Simulation summary

WB4 [No. 71], (001) in-plane biaxial strain of +1.5%
functional: LDA (VWN)
DOS within ~0.2 eV of E_F: 0.086 states/eV per atom